Crystal, Symmetry, Case, Functional, Remark, Result
rhodium aluminide, "Pm-3m, no. 221", "phosphorus in an interstitial position, most stable site, P next to 2 Al and 4 Rh, P taken from PH3 with release of H2", r2SCAN, "not checked against measurements; the small cell strains the interstitial, raising its energy", energy of solution ΔE_sol (ZPE not included) 5.88 eV; solution energy E_sol including zero-point energy 5.72 eV
amorphous In-Ga-Zn-O (In:Ga:Zn = 2:3:1), -, "O atom (of a hydroxyl; neighbours Zn at 2.23 Å (which has 5 O), Ga at 2.32 Å (5 O), In at 2.39 Å (6 O), In at 2.45 Å (6 O); H at 0.971 Å; 0.97 Å from the defect) at an O vacancy holding two H (charge +2; as one H on metal and a hydroxyl; the missing O was bonded to 1 In and 2 Ga; nearest metals Ga at 1.9 Å, In at 2.1 Å, Ga at 2.5 Å, In at 3.1 Å and Ga at 3.5 Å)", HSE06 ΔSCF on r2SCAN geometries, "a learned potential made the glass; without the cell's charged background, about 0.2 eV higher per unit of positive charge", O 1s core-level binding energy shift relative to the O average in the defect-free film 1.34 eV
beta-gallium oxide, -, "indium-for-gallium substitution next to a silicon-for-gallium substitution, charge +1, at a 6-fold site of Ga and a 4-fold site of Ga, C1 symmetry, local vibrational mode: the 3rd highest of 4, mainly a stretch of O-Si", r2SCAN, "its lab check passed, but had no case like this", ω_harm 860 cm-1; wavenumber ν̃ in the harmonic approximation (Si-30 replacing Si-28 on the defect's Si site) 851 cm-1; harmonic vibrational frequency with ¹⁸O substituted for ¹⁶O at an O site 1.65 Å from the defect Si atom 849 cm-1
"hydroxylated wurtzite ZnO(10-10), with 3.0 terminal OH, 3.0 bridging OH and 3.0 H2O per nm²", -, "etch step *Zn + *OH + HBr(g) → *Zn-Br + H2O(g) (HBr turning OH into H2O), 1.34 nm² cell", HSE06-D3(BJ)//r2SCAN+rVV10, not checked against measurements, overall reaction energy (isolated reactants to isolated products) -1.20 eV; energy of the adsorbed products relative to the separated reactants -1.66 eV; E_des of the gaseous product 0.47 eV
O interstitial near SiO2 on polar-face 4H-SiC, -, "2.0 Å into the amorphous SiO2 from interface 2, the C face, (000-1), of 4H-SiC against SiO2, bonded to 1 O + 1 Si at charge 0, bonded to 2 Si at charge -2", HSE06, one site in one model; its rebonding leaves an atom further out short of a bond; not converged with the cell's size; its depth differs with its charge; this method missed its lab check, vertical transition level for charge -1 to -2 above the VBM of 4H-SiC 2.76 eV; E_relax after vertical transition (-1 → -2) 0.55 eV; mass-weighted distortion ΔQ (-1/-2) 1.6 amu^½ Å
amorphous InZnO_x (In/Zn = 1/3), -, "O atom (bonded to 1 In and 3 Zn; 3.15 Å from the defect) at interstitial H (charge +1; as a hydroxyl; nearest metals Zn at 2.4 Å, Zn at 2.5 Å, In at 2.6 Å, In at 2.7 Å and In at 2.7 Å)", LAK on r2SCAN geometries, such values missed their lab check; a learned potential made the glass, C_Q(¹⁷O) 2.55 MHz
gallium arsenide, -, "ruthenium in an interstitial position, net spin 1 μB at charge +1 and 2 μB at charge 0", r2SCAN + one-dimensional multiphonon theory with HSE06 coupling, "the carrier changes its orbital on the way; from an extrapolated curve; other routes probably dominate; such values missed their lab check badly, and real capture can be far faster", "direct multiphonon hole capture cross-section at room temperature, charge state 0 1.7e-19 cm²"
amorphous GaZnO_x (Ga/Zn = 1/1), -, "O atom (neighbours Ga at 1.94 Å (which has 4 O), Zn at 2.01 Å (4 O), Zn at 2.04 Å (4 O), Ga at 2.14 Å (4 O); 2.61 Å from the defect) at an O vacancy (charge 0; the missing O was bonded to 3 Ga; nearest metals Ga at 1.6 Å, Ga at 1.7 Å, Ga at 2.4 Å, Zn at 3.0 Å and Zn at 3.4 Å)", LAK on r2SCAN geometries, such values missed their lab check; a learned potential made the glass, C_Q(¹⁷O) 1.44 MHz; EFG asymmetry parameter η 0.32
amorphous In-Ga-Zn-O (In:Ga:Zn = 3:1:2), -, "Zn atom (bonded to 4 O; 3.52 Å from the defect) at interstitial H (charge -1; as H on metal; nearest metals Zn at 1.7 Å, In at 1.8 Å, In at 2.8 Å, In at 2.8 Å and Ga at 3.4 Å)", r2SCAN, "not checked against measurements; a learned potential made the glass; usually not the lowest form at this charge; without the cell's charged background, about 0.2 eV higher per unit of positive charge; with the core hole its sign may differ", initial-state Zn 1s binding energy relative to the average for zinc in the defect-free film -0.28 eV; initial-state Zn 1s core-level shift (CLS) from the same atom's binding energy in the pristine structure -0.08 eV
"near-interface Si dangling bond backed by three Si, Al2O3 on Si(001)", -, "0.5 Å into the Si from interface 2, the lower (001) face of Si against Al2O3, total charge 0, reaction: Si• + NH3 → Si-NH2 + H", HISS, one path at one site in one model; the bonds that change differ from those named; the end is hardly a minimum; the products have a lower arrangement; not checked against measurements, backward barrier 0.03 eV
α-quartz silica, "P3_221, no. 154", "gallium-for-silicon substitution next to a tin-for-silicon substitution, charge 0, spin 1/2, about C1 symmetry, nucleus: Ga with 4 O at 1.75 to 1.98 Å, part of the defect, 1.98 Å from the atom with the most spin", PBEsol on HSE06 geometries, the isotropic part lacks core polarization, gallium-69 contact hyperfine constant -64.3 MHz; Ga-69 dipolar hyperfine constant A_dip (A∥ = A_iso + 2A_dip) -1.82 MHz
zinc-blende ZnSe, F-43m, "interstitial Se, in its lowest form at each charge", DD-r2SCAN, not checked against measurements, "trap level Et − Ev (+/0) 0.54 eV; d(ET − EV)/dp, +1/0 level -23 meV/GPa; pressure coefficient of the depth of the (+1/0) charge transition level below the conduction band edge 93 meV/GPa"
monoclinic zirconia, -, "aluminum-for-zirconium substitution next to a carbon-for-oxygen substitution, charge +2, spin 1/2, on the O site with 3 Zr at a mean 2.09 Å, about C1 symmetry, nucleus: Zr with 6 O at 2.02 to 2.29 Å and 1 C at 2.63 Å, 2.63 Å from the atom with the most spin", HSE06, the isotropic part is numerically unsure by about 3 MHz; the isotropic part lacks core polarization, ⁹¹Zr isotropic hyperfine coupling constant 9.07 MHz
bare m-WO3(001) surface, -, "etch step CH2F2(g) → CH2F (on 1 O) + F (on 1 W) (CH2F2 breaking its C-F bond), 1.08 nm² cell", RPBE//r2SCAN+rVV10, not checked against measurements, "reaction barrier with respect to the adsorbed reactant 1.62 eV; transition state energy with respect to the separated reactants 1.76 eV; barrier height for the reverse reaction 1.33 eV; overall activation energy, taken as the largest climb from any state to a later one 1.76 eV"
single W adatom on the W_0.75Ir_0.25 surface alloy on W(110) (alloyed in the top layer only), -, -, r2SCAN+rVV10, the added element's arrangement is assumed, shortest adatom–Ir bond length at the global-minimum site 2.42 Å; elevation above the unadsorbed surface's outermost atom at the energetically lowest site 1.57 Å; Bader partial charge at the energetically preferred site 0.06 e; absolute Hirshfeld spin moment of the adatom at its most stable site 0.00 μB
4H-silicon carbide, "P6_3mc, no. 186", "molybdenum in an interstitial position, 4H polytype, charge +3, spin 3/2, about C3v symmetry, nucleus: Si with 4 C at 1.84 to 1.99 Å and 1 Mo at 2.55 Å, 2.55 Å from the atom with the most spin, mean of 3 alike", DD-PBE0 on HSE06 geometries, the ground state is unsure, atomic spin population (Voronoi partitioning) 0.031 electrons
displacement of H2O from neutral [CeF3(H2O)4] by F⁻ in water to give the [CeF4(H2O)3]⁻ anion, -, -, PBE0-D3(BJ)/SMD//B3LYP-D4 with 12 explicit outer waters, the same calculation in ωB97M-V/SMD missed its lab check; the method's mean absolute error on like measurements is 3.3 log units, log10 of the complex formation constant at 25 °C -1.0
In at a Σ = 7 (321)[-111] symmetric tilt boundary in BCC Mo, -, "substituting for Mo 1.8 Å from the boundary plane, one solute atom per 0.93 nm²", r2SCAN, this method missed its lab check, segregation energy relative to a substitutional site in bulk Mo (negative = favorable segregation) -0.23 eV
amorphous InGaZnO4 of low density (4.75 g/cm³), -, "O atom (bonded to 1 Ga and 2 Zn; 3.34 Å from the defect) at interstitial H (charge -1; as a hydroxyl; nearest metals In at 2.5 Å, Zn at 2.7 Å, Zn at 2.7 Å, In at 3.6 Å and Ga at 3.6 Å)", r2SCAN, "such values missed their lab check; a learned potential made the glass; metals trap two of the electrons, and in HSE06 such forms are almost never as stable as charge +1", C_Q(¹⁷O) -4.14 MHz; EFG asymmetry parameter η 0.77
short-circuited W(110)/Hf0.5Zr0.5O2(001)/W(110) capacitor with a polar Pca2_1 film, -, "8 cation planes thick, ordered alloy, bcc W strained to fit the film, abrupt single-domain model, polarization counted from cubic fluorite, with Ru in place of the metal of the electrode's first plane at its top interface, at the bottom electrode", spin-polarized r2SCAN+rVV10 on geometries relaxed without spin, the same calculation in r2SCAN+rVV10 missed its lab check; an electrode reconstructed; includes any change in the interface's bonding, n-type SBH difference between polarization states (away from minus toward the electrode) -0.42 eV
tantalum nitride, "P-62m, no. 189", He bound to the N vacancy, r2SCAN+rVV10 on rescaled r2SCAN geometries, not checked against measurements, log10 of the vacancy-to-host-atom ratio at which half of the helium is trapped at 100 °C -15.1; log10 of the vacancy-to-host-atom ratio at which half of the helium is trapped at 400 °C -8.5; log10 of the vacancy-to-host-atom ratio at which half of the helium is trapped at 800 °C -5.5
zinc sulfide, "P6_3mc, no. 186", "(10-10) slab, wurtzite structure, 19.8 Å slab, relaxed in the 1×1 cell, cut between atomic planes 2.20 Å apart, with Zn and S outermost on both sides", r2SCAN, on a k-mesh that may miss the band edges, calculated band gap Eg of the slab (surface states included) 2.76 eV
cleavage of the Si–Si bond in the Si cluster model SiH(SiH3)2-SiH3 by aqueous F⁻, -, "1 further explicit water, etchant at 1 mol/L, associative path", DLPNO-CCSD(T)/CBS//B3LYP-D4 plus ωB97M-V/SMD solvation, "this method missed its lab check; no saddle was found, so a constrained structure stands in for it; with so few waters the separated reactants lie too high, so the etchant seems too reactive", ΔG of TS1 for Si-F bond formation at 25 °C with respect to the separate reactants 28.7 kJ/mol
tantalum carbide, "Fm-3m, no. 225", "antimony diffusion via vacancies, on C's site, paired with a vacancy of C, rich limits set by the pure elements or spontaneous vacancies, ignoring other compounds", optB86b-vdW on r2SCAN geometries, the same calculation in r2SCAN missed its lab check; may not be converged with the cell's size; diffusion in real samples may be far faster, diffusion activation energy at the equilibrium vacancy concentration under Ta-rich conditions 3.43 eV; diffusion activation energy at the equilibrium vacancy concentration under C-rich conditions 4.03 eV
amorphous In-Ga-Zn-O (In:Ga:Zn = 3:2:1), -, "In atom (bonded to 5 O at 2.05 to 2.27 Å), defect-free, quenched sample 4", LAK on r2SCAN geometries, "such values missed their lab check, which had only other elements; a learned potential made the glass", C_Q(¹¹⁵In) 149 MHz
Ta–N bond breaking by OH⁻(aq) in the TaO(OH)2-NHTaO(OH)2 cluster model of an oxidized Ta nitride surface, -, "3 further explicit waters, etchant at 1 mol/L, hydrolysis", ωB97M-V/C-PCM//B3LYP-D4, "this method missed its lab check; the change with temperature is unreliable; the metal has fewer neighbors than in many solids, so may react far more easily than its film; the metal may hold too few waters; ωB97M-V's barriers on metals are below measured ones; forms with a further bridge, which can be much lower, were left out", "log₁₀(k_TST/s⁻¹) per bond (80 °C, [etchant] = 1 M) 6.9"
non-crystalline Y2O3, -, "one N2 molecule, at one cell's bottleneck, in a ring of 4 Y and 4 O atoms, centred 1.33 Å from the nearest atom of the undisturbed glass, closest contact N to O 2.00 Å", PBE0-D3(BJ) on r2SCAN+rVV10 geometries, "not checked against measurements; a learned potential made the glass; bonds of the glass change; the gas is partly an ion, which semilocal DFT favours; a lower path may be missing", "permeation activation energy EP (maximum along the most favorable pathway through the glass, measured from the free gas) 3.73 eV"
Ga3AlP4, "P-43m, no. 215", "iridium-for-aluminum substitution, an ordered alloy, in the growth that favours it most, with chemical potentials relative to the elements of -1.21 eV for Ir and -0.86 eV for Al", r2SCAN with HSE06 band edges, a lower state may be missing; not checked against measurements, "formation energy (charge +1, Fermi level at VBM) 1.85 eV; formation energy (charge 0, Fermi level at VBM) 2.97 eV"
amorphous In-Ga oxide (In:Ga = 2:1), -, "In atom (bonded to 5 O; 3.02 Å from the defect) at two interstitial H from a split H2 (charge 0; as one H on metal and a hydroxyl; the metals nearest to either H are In at 1.7 Å, Ga at 2.5 Å, In at 2.7 Å, In at 2.8 Å and In at 3.0 Å)", HSE06 on r2SCAN geometries, "such values missed their lab check, which had only other elements; a learned potential made the glass", C_Q(¹¹⁵In) 324 MHz
reaction 2 Ni(dmap)2(g) + 7 Al(CH3CH(CH2)CH3)3(g) → Ni2Al3(s) + 4 Al(CH3CH(CH2)CH3)2(dmap)(g) + 13 CH3C(CH2)CH3(g) + 13/2 H2(g), -, dmap: 1-dimethylamino-2-propoxide, rev-vdW-DF2, "this method missed its lab check, putting depositions too far uphill", "ΔEel for the reaction -2.24 eV; free energy change of the reaction at 200 °C, 1 bar of each gas -13.97 eV; free energy change of the reaction at 300 °C, 1 bar of each gas -16.04 eV; free energy change of the reaction at 400 °C, 1 bar of each gas -18.12 eV"
beta-silicon nitride, "P6_3/m, no. 176", "aluminum-for-silicon substitution next to a hafnium-for-silicon substitution, charge 0, spin 1/2, about Cs symmetry, nucleus: Si with 4 N at 1.71 to 1.72 Å, 1.72 Å from the atom with the most spin", PBEsol on HSE06 geometries, the isotropic part lacks core polarization, A_iso(²⁹Si) 16.0 MHz; b(²⁹Si) (A∥ = a + 2b) 0.38 MHz
gas-phase dissociative electron attachment e⁻ + PtCl2(PMe3) → PtCl(PMe3) + Cl⁻, -, -, B2GP-PLYP-D3(BJ)//ωB97X-D3(BJ), "not checked against measurements; includes a large, rough spin-orbit shift", thermodynamic threshold (T = 0 K) 0.03 eV